Computed values

The (11-20) surface of PbSnSe2 in R-3m (6.4 Å film) was studied in DFT-r2SCAN, where its calculated VBM–CBM gap equals 0.00 eV. The (10-10) surface of WMoC in P-3m1 (7.9 Å film) was studied in DFT-r2SCAN, where its calculated VBM–CBM gap equals 0.00 eV. Within DFT-HSE06, a (001) film of Sr2NF (about 13 Å thick) is found to have a calculated VBM–CBM gap of 1.68 eV. Zn$_3$Se$_2$Te in Cc, no. 9 was studied in DFT-HSE06, where its calculated VBM–CBM gap equals 2.13 eV. Within DFT (LDA), a (100) slab of sodium magnesium tin selenide Na$_2$MgSnSe$_4$ in I$\bar{4}$, no. 82 (t$_{film}$ = 13.8 Å) is found to have a calculated VBM–CBM gap of 1.51 eV. Ba3In2As4 in C2/m was studied in DFT-HSE06, where its calculated VBM–CBM gap equals 0.58 eV. The (11-20) surface of KRhTe2 in R3m (6.1 Å film) was studied in DFT-HSE06, where its calculated VBM–CBM gap equals 0.41 eV. Within DFT-HSE06, a (100) slab of Ag$_2$Zn$_3$Ga$_2$ intermetallic in C2/m, no. 12 (t$_{film}$ = 13.0 Å) is found to have a calculated VBM–CBM gap of 0.00 eV. A (100) film of BaZrN2 (about 10 Å thick) was studied in DFT-HSE06, where its calculated VBM–CBM gap equals 1.97 eV. Within DFT-HSE06, CsYbI3 in Pnma (remark: 4f levels left out) is found to have a calculated VBM–CBM gap of 5.19 eV. PbS in P63/mmc was studied in DFT-HSE06, where its calculated VBM–CBM gap equals 0.16 eV. Experimentally, PbS (galena, Fm-3m) has a band gap of 0.4 eV. Pt$_2$CuGa intermetallic in I4/mmm, no. 139 was studied in DFT-HSE06, where its calculated VBM–CBM gap equals 0.00 eV. The (001) surface of Ta3Au2 in I4/mmm (15.2 Å film) was studied in DFT-HSE06, where its calculated VBM–CBM gap equals 0.00 eV. Sr$_2$Cu intermetallic in C2/m, no. 12 was studied in vdW-DF3-opt2, where its calculated VBM–CBM gap equals 0.00 eV. Within r2SCAN+rVV10, Ni7Al in I4/mmm is found to have a calculated VBM–CBM gap of 0.00 eV. LaIrSn3 in I4mm was studied in optB88-vdW, where its calculated VBM–CBM gap equals 0.00 eV. PtNiAgAl$_3$ intermetallic in P3m1, no. 156 was studied in DFT-r2SCAN, where its calculated VBM–CBM gap equals 0.00 eV. A (001) film of LuSn2 (about 8 Å thick) was studied in DFT-HSE06, where its calculated VBM–CBM gap equals 0.00 eV. Within DFT-r2SCAN, a (010) slab of Al$_5$PAsSb$_3$ in Imm2, no. 44 (t$_{film}$ = 4.2 Å) is found to have a calculated VBM–CBM gap of 1.46 eV. Y2NiAl in P4/mmm was studied in DFT-r2SCAN, where its calculated VBM–CBM gap equals 0.00 eV. Within DFT-PBEsol, a (010) slab of La$_5$RuSn$_2$ intermetallic in Pbam, no. 55 (t$_{film}$ = 12.5 Å) is found to have a calculated VBM–CBM gap of 0.00 eV. Within optB88-vdW, SSeSn4Te2 in Pm is found to have a calculated VBM–CBM gap of 0.67 eV. Within sX-LDA, the (100) surface of Cd2SeTe in P4/nmm (4.2 Å film) is found to have a calculated VBM–CBM gap of 1.05 eV. Within DFT-PBEsol, a (11$\bar{2}$0) slab of nickel silver fluoride NiAgF$_2$ in R$\bar{3}$m, no. 166 (t$_{film}$ = 5.8 Å) is found to have a calculated VBM–CBM gap of 0.00 eV. A (100) slab of Co$_3$Pt$_3$Ni$_2$ intermetallic in Immm, no. 71 (t$_{film}$ = 3.6 Å) was studied in PBEsol+DMFT, where its calculated VBM–CBM gap equals 0.00 eV. A (001) film of AuBi (about 12 Å thick, with Cu for the outermost Au) was studied in DFT-HSE06, where its calculated VBM–CBM gap equals 0.00 eV. the lanthanum tungsten oxide La$_2$WO$_6$ in Pmn2$_1$, no. 31 was studied in DFT-HSE06, where its calculated VBM–CBM gap equals 4.41 eV. Within rev-vdW-DF2, a (110) slab of Ba$_2$MgAu intermetallic in P4/mmm, no. 123 (t$_{film}$ = 8.5 Å) is found to have a calculated VBM–CBM gap of 0.00 eV. Within DFT-PBEsol, PdCo2NiGe2 in P3m1 is found to have a calculated VBM–CBM gap of 0.00 eV. Within r2SCAN+rVV10, a (110) slab of rubidium nickel sulfide Rb$_2$Ni$_3$S$_4$ in Fmmm, no. 69 (t$_{film}$ = 5.0 Å) (remark: doubtful: the gap is so narrow that the bands may be crossed or inverted) is found to have a calculated VBM–CBM gap of 0.13 eV. A (100) slab of titanium platinum silicide TiPtSi$_2$ in Pmn2$_1$, no. 31 (t$_{film}$ = 10.0 Å) was studied in HISS+SOC, where its calculated VBM–CBM gap equals 0.00 eV. A (010) slab of Ag$_3$Al$_5$ intermetallic in Cm, no. 8 (t$_{film}$ = 5.8 Å) was studied in DFT-HSE06, where its calculated VBM–CBM gap equals 0.00 eV.